Simulation summary

Task: estimate the optB88-vdW//rev-vdW-DF2 result for SiCl adsorbed on Ru/Si-terminated CsCl-type RuSi(110) (remark: the same calculation in rev-vdW-DF2 missed its lab check).
Answer: formation energy (against SiH4(g), HCl(g) and H2(g)) -1.45 eV

Q: What does rev-vdW-DF2 give for CH3CH2C(O)CHCCHC_ads on iridium (211) (remark: this method missed its lab check)?
A: The formation energy (against CH4(g), H2O(g) and H2(g)) is 5.60 eV.

Q: What does RPBE//rev-vdW-DF2 give for SiH3SiHSiH3* on Si-terminated TiSi2(021) (C49 phase, cell with a < c < b) (remark: the same calculation in rev-vdW-DF2 missed its lab check)?
A: The formation energy (against SiH4(g) and H2(g)) is -0.14 eV.

Task: estimate the rev-vdW-DF2 result for Mo(OH) on Si-terminated Mo3Si(110) (remark: this method missed its lab check).
Answer: formation energy (against Mo(s), H2O(g) and H2(g)) -0.15 eV

Task: estimate the RPBE//rev-vdW-DF2 result for the cyclo-CH2CH2CH2CH2CH2CH adsorption structure on Co(0001) (remark: the same calculation in rev-vdW-DF2 missed its lab check).
Answer: formation energy (against CH4(g) and H2(g)) 6.26 eV

Task: estimate the r2SCAN+rVV10//rev-vdW-DF2 result for Co(CH3CH(CH3)NCHCHNC(CH3)CH3)(iPr-dad) adsorbed on Al/Co-terminated CoAl(110) (iPr-dad: 1,4-diisopropyl-1,4-diazabutadiene) (remark: the same calculation in rev-vdW-DF2 missed its lab check; the program warned about an electronic state; the slab's lower magnetic state isn't used).
Answer: formation energy (against Co(s), CH4(g), NH3(g) and H2(g)) 14.35 eV

Task: estimate the RPBE//rev-vdW-DF2 result for N adatom on Al-terminated RuAl(100) (remark: the same calculation in rev-vdW-DF2 missed its lab check).
Answer: formation energy (against NH3(g) and H2(g)) 0.54 eV

Q: What does HISS give for interstitial O in amorphous In-Ga oxide (In:Ga = 1:2) (at a site where it rests at charge 0 as a peroxide ion, with O bonded to Ga at 1.82 Å, and O bonded to Ga at 1.81 Å, Ga at 2.22 Å, Fermi level at the conduction band minimum, against ½O2) (remark: a learned potential made the glass; not checked against measurements, and a related check on crystals missed; a single hole may be bound too weakly; one site in one model; includes a lasting rearrangement of the glass; a lower form of another sort isn't counted)?
A: The formation energy (charge -1) is -0.05 eV.

Task: estimate the rev-vdW-DF2 result for Al(N(CH3)2)3Br adsorbed on the Al/Sc-terminated Al3Sc(111) surface (remark: this method missed its lab check).
Answer: formation energy (against Al(s), HBr(g), CH4(g), NH3(g) and H2(g)) 1.20 eV

Task: estimate the HSE06 result for interstitial O in amorphous Ga-Zn oxide (Ga:Zn = 5:1) (at a site where it rests at charge 0 as a peroxide ion, with O bonded to Zn at 2.05 Å, Ga at 2.11 Å, Ga at 2.34 Å, and O bonded to Ga at 1.83 Å, Fermi level at the conduction band minimum, against ½O2) (remark: a learned potential made the glass; not checked against measurements, and a related check on crystals missed; a single hole may be bound too weakly; one site in one model).
Answer: formation energy (charge -1) -0.19 eV

Task: estimate the r2SCAN result for N on O's site in amorphous In-Ga-Zn oxide (In:Ga:Zn = 2:1:2) (at an O site originally bonded to Zn at 2.01 Å, In at 2.08 Å, In at 2.19 Å, In at 2.24 Å, Fermi level at the conduction band minimum, against ½N2 and ½O2) (remark: a learned potential made the glass; not checked against measurements, and a related check on crystals missed; a single hole may be bound too weakly; one site in one model).
Answer: formation energy (charge 0) 4.71 eV

Task: estimate the r2SCAN result for the O-site F dopant in amorphous InGaZnO (In/Ga/Zn = 4/2/3) (at an O site originally bonded to Zn at 1.92 Å, Zn at 1.99 Å, Zn at 2.00 Å, In at 2.17 Å, Fermi level at the conduction band minimum, against ½F2 and ½O2) (remark: a learned potential made the glass; not checked against measurements; one site in one model).
Answer: formation energy (charge +1) -1.25 eV

Task: estimate the r2SCAN+rVV10//rev-vdW-DF2 result for Mo(CH3C(CH2)(CH3)N)((CH3)3CN)Cl2 adsorbed on Mo(110) precovered with 6.8 N per nm² (1.75 nm² cell) (remark: the same calculation in rev-vdW-DF2 missed its lab check on clean surfaces; the surface itself rearranges; the layer rearranges into a higher form than its reference, and a lower one may exist).
Answer: formation energy (against Mo(s), CH4(g), NH3(g), HCl(g) and H2(g)) 2.75 eV and change in adsorption energy from the clean surface (positive if weaker) 2.74 eV

Task: estimate the RPBE//rev-vdW-DF2 result for Si-terminated TiSi(210) (lattice constants b < c < a) with adsorbed SiH3SiH2SiH2 (remark: the same calculation in rev-vdW-DF2 missed its lab check; an adsorbate has partly split).
Answer: formation energy (against SiH4(g) and H2(g)) -0.89 eV

Task: estimate the r2SCAN+rVV10//rev-vdW-DF2 result for SiHCl2_ad on the Si-terminated (112) facet of tetragonal MoSi2 in the presence of 16.9 preadsorbed silicon atoms per nm² (1.24 nm² cell) (remark: the same calculation in rev-vdW-DF2 missed its lab check on clean surfaces; the surface itself rearranges; the layer rearranges into a lower form than its reference; the layer has a lower arrangement that the search missed).
Answer: formation energy (against HCl(g), SiH4(g) and H2(g)) -2.79 eV

Task: estimate the optB88-vdW//rev-vdW-DF2 result for CH2CCHCCH2 adsorbed on Sc/Si-terminated ScSi(010) (axes c < a < b) (remark: the same calculation in rev-vdW-DF2 missed its lab check).
Answer: formation energy (against CH4(g) and H2(g)) 5.19 eV